According to optB88-vdW on rev-vdW-DF2 geometries, an ordered monolayer of the aminosilane C14H16F17NSi (O-H* + R-SiMe2(NMe2) → O-SiMe2R* + HNMe2, R = 1H,1H,2H,2H-perfluorodecyl) on hydroxylated rutile SnO2(110), with 4.7 terminal OH and 4.7 bridging OH per nm² (remark: this kind of calculation missed its lab check; sensitive to the slab's thickness) has a preferred areal density based on per-molecule energy (2.33 versus 3.11) of 2.33 molecules/nm². According to HSE06 ΔSCF on r²SCAN+rVV10 geometries, a Si atom (in C3H9Si; bonded to 3 C, and to Ge of the surface) of the adsorbed product of the step Ge-H* + SiMe3(NMe2) → Ge-SiMe3* + HNMe2 on H-capped Ge(111) with H bonded 1:1 to the top-layer Ge atoms (adsorption density 0.80 nm⁻²) (remark: its lab check passed, but had no case like this; the product may have lower forms) has a Si 2p3/2 binding energy (referenced to the vacuum level of the adsorbate-free surface, calibrated to one measured line) of 104.56 eV. At the r²SCAN molecular dynamics level, one impact of a neutral 35 eV Ar atom on pristine amorphous Al2O3 surface (incidence along the surface normal, impact parameter 0.79 Å with respect to O at 0.6 Å depth and 0.88 Å with respect to Al at 1.2 Å depth, surface temperature 0 K, depth counted downward from the top host atom) (remark: one trajectory, not a mean; a learned potential made the glass) shows a projectile depth at 42.8 fs of 0.25 Å, a projectile depth at 66.4 fs of 0.08 Å, a projectile depth at 109.7 fs of -0.63 Å, a projectile depth at 130.4 fs of -1.07 Å, a projectile depth at 149.7 fs of -1.48 Å and a projectile depth at 191 fs of -2.38 Å. At the DFT (r2SCAN) level, the Ca-Si pair (Ca_Ga–Si_Ga) in beta-gallium sesquioxide (q = 0, 6-fold and 4-fold coordinated Ga sites, host Ga–O bond lengths 1.94–2.07 Å and 1.84–1.87 Å, respectively) (remark: such values missed their lab check) shows an initial-state O 1s BE shift vs. pristine bulk (one atom at 3.4 Å from the defect center, lower-valued of 2 distinct environments there) of -0.83 eV, an initial-state ΔEB(O 1s) w.r.t. perfect crystal (one atom at r = 3.4 Å from defect center, higher-valued of 2 site types at this r) of -0.54 eV, an initial-state O 1s BE shift vs. pristine bulk (one atom, 3.8 Å from defect center) of -0.62 eV and an initial-state O 1s BE shift vs. pristine bulk (one atom, 4.9 Å from defect center) of 0.00 eV. According to DFT (PBEsol), a Pt interstitial in cubic calcium difluoride (lowest-energy structure on the migration pathway) (remark: a rival form or path lies close; not checked against measurements) has an Ω_rel at q = 0 of 31.3 Å³. According to finite-field PBEsol, those unreacted Si-H bonds that were held in place (3 per cell) around the step Si-H* + MoO2Cl2 → Si-MoO2Cl* + HCl on Si0.5Ge0.5(100)-(2×1) with the single dangling bond of every dimer atom passivated by H (in-plane cell area of 1.2 nm²) (remark: not checked against measurements; one random arrangement of the alloy; each bond is taken as a local mode) has a total stretching-mode intensity IIR before the reaction step (surface-normal field) of 40 km/mol. At the r²SCAN+rVV10 level, the reaction O(g) → O(surface) on initially bare Ag(111), after adsorbing 13.9 O per nm² (0.86 nm² cell) (remark: this method missed its lab check; a rebuilt layer, which a real surface needn't reach) shows an average reaction energy from zero to this coverage of -3.38 eV. According to LC-ωPBE-D3(BJ)/SMD//B3LYP-D4, water attack on the SiN_x model cluster SiF3-NHSi(OH)3 in the aqueous phase with rupture of the Si–N bond (+3 explicit H2O, pure H2O, associative) (remark: this method missed its lab check; in ωB97M-V/SMD it lies below a neighboring minimum, so is no barrier from that side) has a relative Gibbs energy of TS2 (hydrogen transfer, 25 °C, separated reactants as zero) of -0.5 kJ/mol. According to DFT (r2SCAN), an O atom (bonded to 3 In and 1 Zn; 2.92 Å from the defect) at interstitial H (charge +1; as a hydroxyl; nearest metals Zn at 2.4 Å, In at 2.5 Å, In at 2.6 Å, In at 2.7 Å and Zn at 2.8 Å) in a-InZnO (In:Zn = 2:1) (remark: such values missed their lab check; a learned potential made the glass) has a ¹⁷O C_Q of 1.41 MHz and a quadrupolar asymmetry of 0.70. At the rev-vdW-DF2//r²SCAN+rVV10 level, the reaction 1/2 F2(g) → F(surface) on F/ZrN(100) with 9.5 F atoms nm⁻² adsorbed on the originally clean surface (surface area of 0.84 nm² per cell) (remark: not checked against measurements; a rebuilt layer, which a real surface needn't reach) shows an average reaction energy from zero to this coverage of -4.60 eV and a ΔEr averaged over the coverage interval starting at 7.2 nm⁻² and ending at this coverage of -4.43 eV. At the RPBE//rev-vdW-DF2 level, adsorbed SiH2CH3 on NiSi(111) (mixed Ni/Si termination, Cl precoverage 6.9 nm⁻²) (in-plane cell area 1.16 nm²) (remark: the same calculation in rev-vdW-DF2 missed its lab check on clean surfaces) shows a formation energy E_f with respect to gaseous CH4, SiH4 and H2 of 0.66 eV and a ΔΔE_ads vs. clean surface (positive = weaker binding) of 0.81 eV. At the TASK on r²SCAN+rVV10 geometries level, a short-circuit capacitor model of (001) ZrO2 in the monoclinic P21/c structure, contacted on both sides by TaN(111) with Ta termination (8 cation planes thick, clamped to the polar phase's lattice, twofold axis a along the polar phase's long axis, rock-salt TaN strained to fit the film, abrupt single-domain model) (remark: not checked against measurements) shows an electric field across the film thickness (magnitude) of 0.0 MV/cm. According to ωB97M-V/SMD//B3LYP-D4, the aqueous cleavage of the Ti-O bond of TiF3-OSi(OH)3 (a cluster model of a silicate of Ti) by HF2⁻ (3 further explicit waters, etchant at 1 mol/L, a path on which the metal first binds the new group) (remark: this method missed its lab check; includes the metal's uptake of water; the metal may hold too few waters; forms with a further bridge, which can be much lower, were left out) has a ΔG(TS4) vs. separated reactants (Ti–O cleavage, 25 °C) of -57.2 kJ/mol and a G_rel of the product complex (25 °C, reference: infinitely separated reactants) of -91.1 kJ/mol. According to DD-RSH-CAM, Li on the In site in InAl3As4 (No. 215) (chemically ordered alloy) has a maximum stable charge state of 0.00 e and a lowest value of q among the stable charge states of -2 e. According to DFT (r2SCAN), O interstitial near the amorphous HfO2/amorphous Al2O3 interface (1.5 Å from interface 1 on the amorphous Al2O3 side, bonded to 2 O when charged +2 and to 2 Al + 1 Hf when charged -2, EF at the valence-band top of amorphous HfO2, relative to molecular O2) (remark: one site in one model; not converged with the cell's size; not checked against measurements) has an E_f (q = -1) of 1.88 eV and an E_f (q = -2) of 2.49 eV. At the LAK on r²SCAN geometries level, an O atom (bonded to 3 In at 2.07 to 2.11 Å) in amorphous 4:1:1 indium-gallium-zinc oxide (defect-free, melt-quenched sample 7) (remark: such values missed their lab check; a learned potential made the glass) shows a ¹⁷O C_Q of 3.23 MHz.